DFT results

The point defect Moᵢ in 4H-SiC (4H polytype, charge +2, spin 1, about Cs symmetry, nucleus: C with 4 Si at 1.86 to 2.07 Å and 1 Mo at 2.13 Å, 2.13 Å from the atom with the most spin) was studied in DD-PBE0 on HSE06 geometries (remark: the ground state is unsure), where its ¹³C Fermi contact term a equals 1.35 MHz, its dipolar ¹³C hyperfine coupling constant T (A∥ = a_iso + 2T) equals -3.81 MHz and its Voronoi spin population of the atom equals 0.179 electrons.
The V_{C}-Be_{C} complex in diamond (C) (charge +1, spin 1/2, about Cs symmetry, nucleus: C with 3 C at 1.51 to 1.53 Å and 1 Be at 1.95 Å, 2.67 Å from the atom with the most spin, mean of 2 alike) was studied in DD-PBE0 on HSE06 geometries (remark: may not be the lowest state of this charge), where its ¹³C Fermi contact term a equals 21.1 MHz, its dipolar ¹³C hyperfine coupling constant T (A∥ = a_iso + 2T) equals 5.46 MHz and its Voronoi spin population of the atom equals 0.048 electrons.